DFT results

We ran PBE+D3(BJ) on BiNbSe₄ (space group P6̄m2, No. 187) (-3.6% biaxial strain in the (0001) plane, other dimensions held) and found that its average nearest-neighbor distance is 2.739 Å, its shortest Se nearest-neighbour distance is 2.594 Å and its longest Se bond length in the first coordination shell is 2.885 Å.
We ran GGA-PBE on Ga₂Hg₃Zn₃ (space group Amm2, No. 38) (remark: doubtful: it includes the strain energy of another functional's geometry) and found that its formation energy per atom is 0.1 eV/atom.